| Crystal | Symmetry | Functional | Distance between nearest bromine atoms [angstrom] | Shortest Pd–Br bond length [angstrom] | Shortest Ag–Br bond length [angstrom] |
|---|---|---|---|---|---|
| Ag₂PdBr₈ | #12 | r2SCAN+rVV10 | 2.42 | 2.49 | 2.59 |